Computed values

Within ωB97X-D3(BJ), the first-order saddle point on the gas-phase ligand-exchange pathway from W(CH3)6 + Zn(C2H5)2 to W(C2H5)(CH3)5 + Zn(C2H5)(CH3) (singlet path, step 2 of 2) is found to have an imaginary-mode wavenumber (magnitude) of 73 cm-1, an internuclear distance R(C–Zn) of the additional bond between the two reactant fragments of 2.57 Å, a Mayer bond order of the additional C–Zn bond between the two reactants of 0.13 and a q_Hirshfeld (first reactant fragment) of -0.08 e.

Ga-site Sc paired with Ga-site B (Sc(Ga)–B(Ga)) in hexagonal GaN (charge 0, atom: B with 4 N at 1.61 to 1.74 Å, part of the defect) was studied in PBEsol ΔSCF on r2SCAN geometries (remark: such values missed their lab check, which had only other elements), where its B 1s core-level binding energy shift relative to substitutional B on the Ga site in charge state 0 equals -0.07 eV.

The reaction Si-Si + HCl → Si-Cl + H-Si of one molecule with one Si-Si bond in a-SiOₓ (x = 1.75, Si40O70 model) (at one 2.3 Å bond picked for a low product, with the attacked Si bonded to 3 O and 1 Si, and the leaving Si to 3 O and 1 Si at angles of 110°, 110° and 111° to the bond) was studied in r2SCAN+rVV10 (remark: this method missed its lab check on reaction energies; the glass is a bond-switching model), where its reaction Gibbs energy at 25 °C and 1 bar partial pressure of each gas equals -0.40 eV, its reaction Gibbs energy at 400 °C and 1 bar partial pressure of each gas equals 0.21 eV and its reaction Gibbs energy at 900 °C and 1 bar partial pressure of each gas equals 0.99 eV.

An ordered alloy with Ti substituting for 1 of 16 Cu atoms in Cu (space group Fm-3m) (neutral Cu15Ti cell of symmetry Im-3m, in tension along [110], other stresses relaxed) was studied in PBEsol, where its true stress at 8.1% elongation equals 4.60 GPa, its true stress at 8.8% elongation equals 4.41 GPa and its true stress at 10% elongation equals 3.48 GPa.

interstitial H near the interface of amorphous Al2O3 on ZnO(11-20) (1.9 Å into the amorphous Al2O3 from interface 1, bonded to 1 O at charge +1, bonded to 1 Al at charge -1, Fermi level at the VBM of ZnO, against H2 molecules) was studied in HSE06 (remark: one site in one model; not checked against measurements), where its E_f (q = +1) equals -3.02 eV, its E_f (q = 0) equals 2.43 eV and its E_f (q = -1) equals 4.14 eV.

Within rev-vdW-DF2, the reaction CH2CHCCH* → CH2CHCC* + H* on Si/Ti-terminated Ti5Si3(0001) (remark: the program warned about an electronic state) is found to have a d_TS(C-H), breaking bond of 1.56 Å, an imaginary frequency of the transition state (magnitude, rigid slab) of 680 cm-1, a net QTAIM charge on the adsorbate in the transition state of -1.83 e and a zero-point vibrational energy correction to the forward reaction barrier of -0.16 eV.

Within PBEsol, the band of the rock of CH3 bonded to three Ru (the higher in wavenumber of 2 such; one mode per cell) at the reacting site after the step AlMe2(OiPr) → AlMe(OiPr)* + Me* on clean Ru(0001) (1.0 nm² cell) (remark: not checked against measurements; the product may have lower forms) is found to have an infrared intensity per cell for polarization perpendicular to the surface of 0.1 km/mol.

Within r2SCAN on HSE06 geometries, Si-site Mg paired with N-site C (Mg(Si)–C(N)) in beta-Si3N4 (charge 0, spin 1/2, on the N site with 3 Si at a mean 1.73 Å, about C1 symmetry, nucleus: Si with 4 N at 1.71 to 1.89 Å, 2.68 Å from the atom with the most spin) (remark: the isotropic part lacks core polarization) is found to have an A_iso(²⁹Si) of -18.9 MHz and an axial spin-dipolar term b of the ²⁹Si A-tensor (A∥ = a_iso + 2b) of -2.11 MHz.

An O atom (bonded to 3 Ga; 2.68 Å from the defect) (the lower in coupling of 2 such) at an O vacancy holding two H (charge 0; as two H on metals; the missing O was bonded to 3 Ga; nearest metals Ga at 1.9 Å, Ga at 2.0 Å, Ga at 2.1 Å, Ga at 3.7 Å and Ga at 3.9 Å) in amorphous In-Ga mixed oxide with a molar In-to-Ga ratio of 1:5 was studied in LAK on r2SCAN geometries (remark: such values missed their lab check; a learned potential made the glass), where its C_Q(¹⁷O) equals 3.43 MHz.

the reaction MoO2Br2* → MoO2Br* + Br* on Si-terminated tetragonal MoSi2(112) precovered with 4.0 N(CH3)2 per nm² (1.24 nm² cell) was studied in r2SCAN+rVV10//rev-vdW-DF2 (remark: the same calculation in rev-vdW-DF2 missed its lab check on clean surfaces' barriers; the saddle has no imaginary mode on a rigid slab; the surface itself rearranges; any barrier to entering the layer is left out), where its transition-state energy referenced to the vapor-phase reactant equals -2.85 eV.

Within DD-PBE0 on HSE06 geometries, Hf-site W paired with Zr-site La (W(Hf)–La(Zr)) in HfZrO4 (space group Pc) (polar orthorhombic phase, Hf and Zr in alternate (001) planes, charge -2, spin 3/2, about C1 symmetry, nucleus: O with 1 Hf at 2.05 Å, 1 W at 2.11 Å, 1 Zr at 2.18 Å and 1 La at 2.83 Å, 2.11 Å from the atom with the most spin) is found to have an isotropic ¹⁷O hyperfine constant A_iso of -1.15 MHz, a ¹⁷O anisotropic hfi parameter (A∥ − a)/2 of 1.97 MHz and a spin-up minus spin-down electron count in the atom's Voronoi cell of 0.112 electrons.

Within RPBE//r2SCAN+rVV10, the ligand transfer Cl* + Al(CH3)3 → CH3* + AlCl(CH3)2, which hands CH3 to a top Co atom (originally bonded to 5 Cl) on CoCl2(10-14) (1.49 nm² cell) (remark: not checked against measurements; its electronic state is in doubt) is found to have a reaction energy to the adsorbed products, referenced to the separated reactants, excluding desorption of 0.09 eV and an E_des(product) of 0.38 eV.